In experiments on CsI (Pm-3m), the band gap is 6.4 eV (host lattice of activated phosphor). DFT-HSE06 gives CsI (space group Fm-3m) a calculated band gap of 5.0 eV.

Measurements on Sm2O3 (Ia-3) find a band gap of 5.0 eV (cubic). DFT-HSE06 predicts that Sm₂O₃ (space group Ia3̄, no. 206) (remark: 4f levels left out) has a calculated band gap of 5.3 eV.

HSE06+D3 predicts that WICl₂ (space group Amm2, no. 38) has a calculated band gap of 2.2 eV.

DFT-r2SCAN predicts that NaGe₂N₃ (space group C2/c, no. 15) has a calculated band gap of 2.6 eV.

Experiment gives BaAg2SnS4 (I222) a band gap of 1.77 eV (orthorhombic, single crystal). r²SCAN+rVV10 predicts that BaAg₂SnS₄ (space group I222, no. 23) has a calculated band gap of 0.7 eV.

DFT-HSE06 gives Pt₅GaP (space group P4/mmm, no. 123) a calculated band gap of 0.0 eV.

DFT-r2SCAN predicts that K2HfIrO6 (space group Fmmm) has a calculated band gap of 0.1 eV.

DFT-HSE06 gives KHgInO3 (space group P-1) a calculated band gap of 3.0 eV.

In experiments on CsSb (P212121), the band gap is 0.8 eV. HSEsol predicts that CsSb (space group P3₁21, no. 152) has a calculated band gap of 1.5 eV.

DFT-HSE06 gives RaTiS3 (space group Pm-3m) a calculated band gap of 0.4 eV.

GW (G0W0@r²SCAN) gives CsNa₅As₂ (space group P3m1, no. 156) (start: r²SCAN) a calculated band gap of 0.6 eV.

DFT-HSE06 predicts that NaMgCd₃P₃ (space group R3̄m, no. 166) has a calculated band gap of 0.9 eV.